First-principles data

rev-vdW-DF2 predicts that Ru5Si3 [Pbam, orthorhombic] has a density of states N(E) averaged over approximately EF ± 0.4 eV of 0.796 states/eV per atom.
DFT-HSE06 predicts that LaZn2GaGe [P4/nmm, tetragonal] has a density of states N(E) averaged over approximately EF ± 0.4 eV of 0.168 states/eV per atom.
DFT-PBEsol gives a neutral Va_Pd center in FeCoPdNi [P4mm, tetragonal] (32-atom supercell) a density of states N(E) averaged over approximately EF ± 0.4 eV of 1.111 states/eV per atom, a spin polarisation of the electronic states near the Fermi level of -69.85 %, a net magnetic moment of the simulation cell (spin only) of 44.75 Bohr magnetons and a largest single-site spin moment (m_max) of 2.805 Bohr magnetons.
DFT (LDA) gives a Br_C center in perovskite Ti3AlC (with 14.3% bromine) a density of states N(E) averaged over approximately EF ± 0.4 eV of 0.862 states/eV per atom.
r²SCAN+rVV10 gives an Au_Rh center (site 1 of 2) in IrRh3 [I4/mmm, tetragonal] (1 out of 24) a density of states N(E) averaged over approximately EF ± 0.4 eV of 1.127 states/eV per atom.
GAM predicts that TiMnCu4Ga2 [P4/mmm, tetragonal] has a density of states N(E) averaged over approximately EF ± 0.4 eV of 0.366 states/eV per atom, a spin polarisation of the electronic states near the Fermi level of 6.88 % and a largest single-site spin moment (m_max) of 3.868 Bohr magnetons.
DFT-r2SCAN predicts that Sr4Zn2AlSi5 [P-6m2, hexagonal] has a density of states N(E) averaged over approximately EF ± 0.4 eV of 0.354 states/eV per atom.
DFT-PBEsol gives a Pb_In center (next to 6 Au and 4 Cu) in Au3CuIn2 [P4mm, tetragonal] (1 out of 8) a density of states N(E) averaged over approximately EF ± 0.4 eV of 0.324 states/eV per atom.
TM predicts that an In_Sn center in LaIr2SnSb [Cmme, orthorhombic] (1 out of 6) has a density of states N(E) averaged over approximately EF ± 0.4 eV of 0.631 states/eV per atom.
SCAN predicts that Pt substituting for Ni (site 2 of 5) in Co2PdNi5 [R3m] (20% Pt) has a density of states N(E) averaged over approximately EF ± 0.4 eV of 0.896 states/eV per atom, a spin polarisation of the electronic states near the Fermi level of -66.84 %, a net magnetic moment of the simulation cell (spin only) of 7.439 Bohr magnetons and a largest single-site spin moment (m_max) of 1.970 Bohr magnetons.
DFT-PBEsol predicts that a neutral Sc_Cr center in ScWCr4 [F-43m, cubic] (24-atom supercell) has a density of states N(E) averaged over approximately EF ± 0.4 eV of 0.641 states/eV per atom.
DFT-PBEsol gives Ru4NiAl3Ge2 [C2/m, monoclinic] a density of states N(E) averaged over approximately EF ± 0.4 eV of 0.235 states/eV per atom, a maximum zone-centre phonon frequency ω_max of the modelled cell of 362.0 cm^-1 and an energy relative to the composition-weighted average of Ru4NiGe5 and Ru4NiAl5 in their C2/m forms of -65.69 meV/atom.
DFT-r2SCAN predicts that a neutral Ti vacancy (site 2 of 4) in Ti8ZnSb2 [P-1] (33-atom cell) (remark: doubtful: the average over energy may be far from the value at the Fermi level itself, and can even change the other way) has a density of states N(E) averaged over approximately EF ± 0.4 eV of 1.048 states/eV per atom.
optB88-vdW predicts that rock-salt NbC has a density of states N(E) averaged over approximately EF ± 0.4 eV of 0.380 states/eV per atom.
DFT-r2SCAN predicts that an Al_Ga center in Y2PdGa [P4/mmm, tetragonal] (1 out of 8) has a density of states N(E) averaged over approximately EF ± 0.4 eV of 0.544 states/eV per atom.
DFT-HSE06 predicts that a neutral O interstitial in Ca2Ag4ZnAl3 [P-4m2] (30-atom cell) has a density of states N(E) averaged over approximately EF ± 0.4 eV of 0.369 states/eV per atom.
DFT (LDA) gives Mo3Ru2Ni [P-6m2, hexagonal] a density of states N(E) averaged over approximately EF ± 0.4 eV of 0.906 states/eV per atom.
DFT-HSE06 gives Mg2Co3Ga [P63/mmc, hexagonal] a density of states N(E) averaged over approximately EF ± 0.4 eV of 0.368 states/eV per atom, a spin polarisation of the electronic states near the Fermi level of -23.94 % and a largest single-site spin moment (m_max) of 1.826 Bohr magnetons.
DFT (LDA) predicts that TiCr2 [Fd-3m] has a density of states N(E) averaged over approximately EF ± 0.4 eV of 0.696 states/eV per atom.
r²SCAN+rVV10 gives a neutral Va_Fe center in LiSr4Fe3O12 [Im-3m, cubic] (40-atom supercell) a density of states N(E) averaged over approximately EF ± 0.4 eV of 0.402 states/eV per atom, a spin polarisation of the electronic states near the Fermi level of -37.24 %, a net magnetic moment of the simulation cell (spin only) of 17.68 Bohr magnetons and a largest single-site spin moment (m_max) of 2.611 Bohr magnetons.
AM05 predicts that a Ga_Sn center in Zr6AuSn [Pm-3, cubic] (1 out of 4) has a density of states N(E) averaged over approximately EF ± 0.4 eV of 0.882 states/eV per atom.
DFT (LDA) gives a neutral Va_Mg center in Mg3Y3CuZnGa [P3, trigonal] (27-atom supercell) a density of states N(E) averaged over approximately EF ± 0.4 eV of 0.802 states/eV per atom.
rev-vdW-DF2 gives a neutral Va_Cu center in Mg2IrCuO6 [R3, rhombohedral] (40-atom supercell) a density of states N(E) averaged over approximately EF ± 0.4 eV of 0.598 states/eV per atom.
rVV10 gives a neutral Va_Hf center (site 2 of 4) in ordered HfS0.25Se1.5Te0.25 [P3m1, trigonal] (36-atom supercell) a density of states N(E) averaged over approximately EF ± 0.4 eV of 0.274 states/eV per atom.